Calculated properties

Formula  Functional  Remark  Result  expt.
cubic InAs(110)/chalcopyrite AgAlTe$_{2}$(110) interface  r2SCAN+rVV10 with HSE06 band edges  not checked against measurements  barrier height for holes going from InAs to AgAlTe$_{2}$ 0.22 eV; barrier height for electrons going from AgAlTe$_{2}$ to InAs -1.45 eV  -
monoclinic Y$_{2}$SiO$_{5}$(11$\bar{1}$)/tetragonal CdAs$_{2}$(100) interface  r2SCAN+rVV10 with HSE06 band edges  -  barrier height for holes going from Y$_{2}$SiO$_{5}$ to CdAs$_{2}$ -3.59 eV; barrier height for electrons going from CdAs$_{2}$ to Y$_{2}$SiO$_{5}$ 2.06 eV  -
P42/mnm SnO2(100) on F-43m AlAs(110)  r2SCAN+rVV10 with HSE06 band edges  -  barrier height for holes going from SnO$_{2}$ to AlAs -2.93 eV; barrier height for electrons going from AlAs to SnO$_{2}$ -2.06 eV  -
orthorhombic Y$_{3}$TaO$_{7}$(100)/orthorhombic GeSe(001) interface  r2SCAN+rVV10 with HSE06 band edges  -  barrier height for holes going from Y$_{3}$TaO$_{7}$ to GeSe -3.63 eV; barrier height for electrons going from GeSe to Y$_{3}$TaO$_{7}$ 0.10 eV  -
rhombohedral La$_{4}$Ti$_{3}$O$_{12}$(10$\bar{1}$4)/TiO$_{2}$(112) (I4$_{1}$/amd) interface  r2SCAN+rVV10 with HSE06 band edges  -  barrier height for holes going from La$_{4}$Ti$_{3}$O$_{12}$ to TiO$_{2}$ 0.06 eV; barrier height for electrons going from TiO$_{2}$ to La$_{4}$Ti$_{3}$O$_{12}$ 0.96 eV  -
TiO$_{2}$(101) (I4$_{1}$/amd)/ε-GaSe(0001) interface  r2SCAN+rVV10 with HSE06 band edges  -  barrier height for holes going from TiO$_{2}$ to GaSe -2.91 eV; barrier height for electrons going from GaSe to TiO$_{2}$ -1.10 eV  -
chalcopyrite CuAlTe$_{2}$(110)/cubic La$_{2}$Hf$_{2}$O$_{7}$(110) interface  r2SCAN+rVV10 with HSE06 band edges  -  barrier height for holes going from CuAlTe$_{2}$ to La$_{2}$Hf$_{2}$O$_{7}$ 2.52 eV; barrier height for electrons going from La$_{2}$Hf$_{2}$O$_{7}$ to CuAlTe$_{2}$ -1.27 eV  -
cubic SrS(100)/hexagonal SrAs(10$\bar{1}$0) interface  r2SCAN+rVV10 with HSE06 band edges  -  barrier height for holes going from SrS to SrAs -1.85 eV; barrier height for electrons going from SrAs to SrS 1.00 eV  -
F-43m GaAs(110) on P-4m2 AlGaAs2(100) [zincblende (110)]  r2SCAN+rVV10 with dielectric-dependent hybrid r2SCAN band edges  not checked against measurements  barrier height for holes going from GaAs to AlGaAs$_{2}$ 0.31 eV; barrier height for electrons going from AlGaAs$_{2}$ to GaAs -0.20 eV  the interface of GaAs with Ga0.5Al0.5As: valence band offset = 210 meV (in size, deduced from two-dimensional hole gas at modulation-doped heterojunction)
trigonal Te(10$\bar{1}$0)/tetragonal Ba$_{2}$CaWO$_{6}$(110) interface  r2SCAN+rVV10 with HSE06 band edges  -  barrier height for holes going from Te to Ba$_{2}$CaWO$_{6}$ 2.95 eV; barrier height for electrons going from Ba$_{2}$CaWO$_{6}$ to Te -0.88 eV  -
tetragonal InGaP$_{2}$(100) [zincblende (110)]/tetragonal BaTe$_{2}$(112) interface  r2SCAN+rVV10 with HSE06 band edges  -  barrier height for holes going from InGaP$_{2}$ to BaTe$_{2}$ -0.60 eV; barrier height for electrons going from BaTe$_{2}$ to InGaP$_{2}$ 0.10 eV  -
orthorhombic Ag$_{2}$SO$_{4}$(011)/orthorhombic Bi$_{2}$S$_{3}$(100) interface  r2SCAN+rVV10 with HSE06 band edges  -  barrier height for holes going from Ag$_{2}$SO$_{4}$ to Bi$_{2}$S$_{3}$ -0.05 eV  -